Q: What does GGA-PBE give for Mg<sub>2</sub>TiGeO<sub>6</sub> (space group R3, #146) (biaxially strained by -0.5% in the (0001) plane)?
A: The directionally averaged hole effective mass (harmonic mean) is 1.532 m₀, the strain energy is 0.756 meV atom⁻¹ and the average of the two in-plane principal stresses (tension taken as positive) is -2.019 GPa.